Calculated properties

According to GGA-PBEsol, the point defect V(P) (q = 0) (site 4 of 7) in rhombohedral Al6BP7 [R3m, rhombohedral] (56-atom supercell, referenced to the pure elements) (remark: doubtful) has an E_f of 3.75 eV. At the DSH level, trigonal CdPb2Se3 [P-3m1, trigonal] shows a calculated largest energy gap near the Fermi level of 0.873 eV and a calculated gap between the highest occupied and lowest unoccupied levels of 0.873 eV.